First-principles data

Within r²SCAN with HSE06 band edges, the vanadium self-interstitial in tetragonal VTa9O25 (No. 82) (defect formation energy minimized over growth conditions) (remark: further charges may be stable) is found to have a formation energy with Fermi level at valence band top (charge +1) of 0.10 eV. A Li atom occupying a Hg lattice site in tetragonal HgNa2O2 (No. 139) (defect formation energy minimized over growth conditions) was studied in r²SCAN with HSE06 band edges (remark: further charges may be stable), where its formation energy with Fermi level at valence band top (charge 0) equals 1.21 eV. A C atom occupying a N lattice site in triclinic Al11O15N (No. 1) (defect formation energy minimized over growth conditions) was studied in r²SCAN with HSE06 band edges, where its formation energy with Fermi level at valence band top (charge +2) equals -0.60 eV. N on O's site in Ba2Bi2O5 (P21/c) (site 2a at 0 0 0, in the growth that favours it most) was studied in r²SCAN with HSE06 band edges (remark: further charges may be stable), where its formation energy with Fermi level at valence band top (charge +3) equals -0.72 eV and its formation energy with Fermi level at valence band top (charge +2) equals 0.98 eV. Within r²SCAN+rVV10 with HSE06 band edges, a Br atom occupying a Se lattice site in monoclinic La4N2Se3 (No. 15) (8f position, fractional coordinates 0.12, 0.13, 0.54, synthesis conditions most favouring the defect) (remark: further charges may be stable) is found to have a formation energy with Fermi level at valence band top (charge 0) of 0.23 eV. Within r²SCAN with HSE06 band edges, an interstitial H atom in orthorhombic RhBa4SbO8 (No. 65) (defect formation energy minimized over growth conditions) (remark: further charges may be stable) is found to have a formation energy with Fermi level at valence band top (charge +1) of -0.52 eV. A C atom occupying an O lattice site in trigonal Ta4Ba5O15 (No. 164) (lattice site 3e (0.5, 0, 0), growth environment where the defect forms most readily) was studied in r²SCAN with HSE06 band edges (remark: further charges may be stable), where its formation energy with Fermi level at valence band top (charge +4) equals -4.85 eV, its formation energy with Fermi level at valence band top (charge +3) equals -2.35 eV, its formation energy with Fermi level at valence band top (charge +2) equals -0.56 eV and its formation energy with Fermi level at valence band top (charge +1) equals 1.74 eV. Within r²SCAN+rVV10 with HSE06 band edges, the S self-interstitial in trigonal In2Bi4S9 (No. 165) (defect formation energy minimized over growth conditions) (remark: further charges may be stable) is found to have a formation energy with Fermi level at valence band top (charge -2) of 1.92 eV. Co on Mg's site in double perovskite Ba2MgWO6 (Fm-3m) (in the growth that favours it most) was studied in r²SCAN with HSE06 band edges (remark: further charges may be stable), where its formation energy with Fermi level at valence band top (charge 0) equals 0.01 eV. A Mn atom occupying a Hf lattice site in tetragonal Hf3SiO8 (No. 121) (Wyckoff position 4d (0, 0.5, 0.25), growth conditions most favorable for the defect) was studied in r²SCAN with HSE06 band edges, where its formation energy with Fermi level at valence band top (charge +3) equals -0.39 eV, its formation energy with Fermi level at valence band top (charge +2) equals -0.39 eV, its formation energy with Fermi level at valence band top (charge +1) equals 0.15 eV, its formation energy with Fermi level at valence band top (charge 0) equals 1.00 eV, its formation energy with Fermi level at valence band top (charge -1) equals 3.34 eV and its formation energy with Fermi level at valence band top (charge -2) equals 6.65 eV. Within r²SCAN with HSE06 band edges, the N self-interstitial in monoclinic SrSi7N10 (No. 7) (defect formation energy minimized over growth conditions) is found to have a formation energy with Fermi level at valence band top (charge +3) of 1.43 eV. Within r²SCAN with HSE06 band edges, Mn on Sn's site in Sn2O(CN2) (Pccn) (in equilibrium with the phases into which the crystal would decompose) is found to have a formation energy with Fermi level at valence band top (charge +1) of 0.64 eV and a formation energy with Fermi level at valence band top (charge 0) of 0.86 eV. A Mn atom occupying a Cd lattice site in trigonal ordered Hg0.5Cd0.5Te (No. 156) (defect formation energy minimized over growth conditions) was studied in r²SCAN+rVV10 with HSE06 band edges, where its formation energy with Fermi level at valence band top (charge 0) equals 0.08 eV. The Al self-interstitial in CuAu-ordered In0.5Al0.5As (No. 115) (defect formation energy minimized over growth conditions) was studied in r²SCAN+rVV10 with HSE06 band edges (remark: further charges may be stable), where its formation energy with Fermi level at valence band top (charge +1) equals 2.24 eV. Within r²SCAN with HSE06 band edges, Mg on In's site in Sr2InNbO6 (P21/c) (in the growth that favours it most) is found to have a formation energy with Fermi level at valence band top (charge 0) of 1.35 eV. Within r²SCAN with HSE06 band edges, Cl on O's site in WO3 (P-421m) (site 4e at 0.24 0.74 0.51, in the growth that favours it most) (remark: further charges may be stable; The perfect crystal gains by a distortion that a defect or a carrier set off in another calculation, so it is probably unstable at 0 K, and these numbers are for the undistorted form) is found to have a formation energy with Fermi level at valence band top (charge 0) of 0.87 eV.